Simulation summary

crystal, symmetry, case, functional, remark, result
CuZn3S4, P-43m, "ε_[111] = +1%, uniaxial", r2SCAN, -, volume 19 Å³ per atom
Sn3Cu3Ag, I4mm, -, HSE12s, -, calculated band gap 0.0 eV
C16H14IN3S2, P1, at 3 GPa, PBEsol+D3, doubtful, hole mass (harmonic mean over directions) 6.438 m_e
SnTiZrPb3O9, Cm, -, AM05, -, electron effective mass 0.38 electron masses
NiCu3Ta12, I4/mmm, -, HSE12s, -, calculated band gap 0.0 eV
Al3AgMn2, P4/mmm, "uniaxial ε_[001] = -4.5%, ε_⊥ = 0", r2SCAN, -, magnetic moment 0.9 μB per atom
TiSe5, Cmcm, -1.2% biaxial strain in the (010) plane, rev-vdW-DF2, -, reflectance at 589 nm 43.38 %; refractive index at 589 nm 2.591; refractive index at 193 nm 1.111; extinction coefficient at 193 nm 1.362
SnCe, Pm-3m, -, PBEsol, -, formation energy -0.5 eV per atom
CdSrBa2Te4, P2/m, -, r2SCAN, -, electron effective mass 0.18 electron masses
MoZrCN, R3m, at p = 12 GPa, r2SCAN, -, change in volume -3.822 %
ZnSc3O, Cmcm, -, MACE-MPA-0 (machine-learned potential), -, shear modulus (Hill average) 54.31 GPa; Young's modulus (Hill average) 136.3 GPa; Poisson's ratio (Hill average) 0.255; longitudinal speed of sound in a polycrystal 6.227 km/s; transverse speed of sound in a polycrystal 3.571 km/s; elastic Debye temperature 460.6 K
PbAg4Au4, I4/mmm, -, OFR2, -, density of states within about 0.2 eV of the Fermi level 0.283 states/eV per atom